First-principles data

[PBEsol] GaCo2Y3 in P4/mmm, No. 123: lowest ω_opt(Γ) (< 0 if imaginary) = 66.18 1/cm
[evGW@r²SCAN] ordered CdS0.5Se0.5 in P-4m2, No. 115: calculated lowest direct band-gap energy E_dir = 1.859 eV
[r2SCAN] ordered Ga0.4Al0.6N in Imm2, No. 44 (remark: without LO-TO splitting): highest Γ-point phonon frequency = 785 1/cm
[MACE-MPA-0 (machine-learned potential)] AlGaCu2Se4 in I-42m, No. 121 (remark: without LO-TO splitting): highest Γ-point phonon frequency = 335 1/cm